Within HSE (33% exact exchange) defect energies in mass action, GaP:Be (N_Be = 10^18.8 cm⁻³, T_growth = 1000 °C, anion share = 0.5) is found to have a log₁₀ of the hole density in cm⁻³ of 18.80 and a supersaturation expressed as a chemical potential difference of -0.292 eV. Within VASP (PBEsol), MoS2, doped with 10^17 cm⁻³ Nb, grown at 700 °C with anion share 0.6 is found to have a log₁₀ of the hole density in cm⁻³ of 16.86 and a supersaturation expressed as a chemical potential difference of -1.18 eV. Within VASP (PBEsol with hybrid band edges), 4H-SiC, doped with 10^18.5 cm⁻³ Al, grown at 1900 °C with anion share 0.8 is found to have a log₁₀ of the hole density in cm⁻³ of 16.24, a log10 of the compensating charge density in e/cm³ of 14.66, a log₁₀ solid solubility (cm⁻³) of 19.93 and a supersaturation expressed as a chemical potential difference of -1.07 eV. GaP with 5% AlP, doped with 10^19.3 cm⁻³ Be, grown at 720 °C with anion share 0.9 and 10^−1 bar of hydrogen, annealed at 550 °C was studied in VASP (PBEsol), where its log₁₀ of the hole density in cm⁻³ equals 19.30, its log₁₀ solid solubility (cm⁻³) equals 19.19 and its supersaturation expressed as a chemical potential difference equals 0.0422 eV.